First-principles data

lead copper fluoride (PbCuF<sub>6</sub>) (P-1)
functional: r²SCAN
second-order elastic constant C<sub>11</sub>: 49.3 GPa
second-order elastic constant C<sub>12</sub>: -0.5 GPa
second-order elastic constant C<sub>13</sub>: 27.6 GPa
second-order elastic constant C<sub>22</sub>: 38.5 GPa
second-order elastic constant C<sub>23</sub>: 22.6 GPa
second-order elastic constant C<sub>33</sub>: 75.1 GPa

Au1 F6 Sb1 (P-1)
functional: r²SCAN
second-order elastic constant C<sub>45</sub>: -2.0 GPa
second-order elastic constant C<sub>46</sub>: 1.4 GPa
second-order elastic constant C<sub>56</sub>: 4.5 GPa

TaNb<sub>6</sub>Rh intermetallic (Amm2)
functional: r²SCAN
second-order elastic constant C<sub>44</sub>: 82.2 GPa
second-order elastic constant C<sub>55</sub>: 64.1 GPa
second-order elastic constant C<sub>66</sub>: 61.9 GPa

Ca1 Cu1 La1 S1 Se2 (Cmcm)
functional: r²SCAN
second-order elastic constant C<sub>11</sub>: 116 GPa
second-order elastic constant C<sub>12</sub>: 34.3 GPa
second-order elastic constant C<sub>13</sub>: 25.9 GPa
second-order elastic constant C<sub>22</sub>: 76.8 GPa
second-order elastic constant C<sub>23</sub>: 38.2 GPa
second-order elastic constant C<sub>33</sub>: 90.7 GPa

tetragonal Mo2B (I4/mcm)
functional: r²SCAN
second-order elastic constant C<sub>11</sub>: 505 GPa
second-order elastic constant C<sub>12</sub>: 193 GPa
second-order elastic constant C<sub>13</sub>: 216 GPa
second-order elastic constant C<sub>33</sub>: 488 GPa
second-order elastic constant C<sub>44</sub>: 162 GPa
second-order elastic constant C<sub>66</sub>: 174 GPa

indium chromium oxide (InCrO<sub>3</sub>) (Pnma)
functional: r²SCAN+U
second-order elastic constant C<sub>11</sub>: 410 GPa
second-order elastic constant C<sub>12</sub>: 132 GPa
second-order elastic constant C<sub>13</sub>: 171 GPa
second-order elastic constant C<sub>22</sub>: 299 GPa
second-order elastic constant C<sub>23</sub>: 135 GPa
second-order elastic constant C<sub>33</sub>: 353 GPa

hafnium aluminum carbide (Hf<sub>3</sub>Al<sub>4</sub>C<sub>6</sub>) (R-3m)
functional: r²SCAN
second-order elastic constant C<sub>11</sub>: 421 GPa
second-order elastic constant C<sub>12</sub>: 125 GPa
second-order elastic constant C<sub>13</sub>: 84.5 GPa
second-order elastic constant C<sub>33</sub>: 417 GPa
second-order elastic constant C<sub>44</sub>: 144 GPa
second-order elastic constant C<sub>14</sub>: -7.4 GPa

Mn2Si(P2O7)2 (C2/c)
functional: r²SCAN+U
second-order elastic constant C<sub>44</sub>: 32.8 GPa
second-order elastic constant C<sub>55</sub>: 54.5 GPa
second-order elastic constant C<sub>66</sub>: 47.6 GPa
second-order elastic constant C<sub>15</sub>: -19.1 GPa
second-order elastic constant C<sub>25</sub>: -12.1 GPa
second-order elastic constant C<sub>35</sub>: -3.2 GPa

As1 Cu1 Pb1 S3 (Pmn2<sub>1</sub>)
functional: r²SCAN
second-order elastic constant C<sub>11</sub>: 72.4 GPa
second-order elastic constant C<sub>12</sub>: 21.8 GPa
second-order elastic constant C<sub>13</sub>: 28.2 GPa
second-order elastic constant C<sub>22</sub>: 47.3 GPa
second-order elastic constant C<sub>23</sub>: 19.4 GPa
second-order elastic constant C<sub>33</sub>: 34.7 GPa

Ba5 Cd2 O2 Sb4 (C2/m)
functional: r²SCAN+rVV10
second-order elastic constant C<sub>11</sub>: 73.3 GPa
second-order elastic constant C<sub>12</sub>: 33.8 GPa
second-order elastic constant C<sub>13</sub>: 19.7 GPa
second-order elastic constant C<sub>22</sub>: 87.8 GPa
second-order elastic constant C<sub>23</sub>: 40.2 GPa
second-order elastic constant C<sub>33</sub>: 66.1 GPa

dineodymium tritelluride (Pnma)
functional: r²SCAN+rVV10
second-order elastic constant C<sub>44</sub>: 33.9 GPa
second-order elastic constant C<sub>55</sub>: 28.1 GPa
second-order elastic constant C<sub>66</sub>: 31.7 GPa

Gd1 I1 Li2 O6 (R-3)
functional: r²SCAN
second-order elastic constant C<sub>15</sub>: -21.9 GPa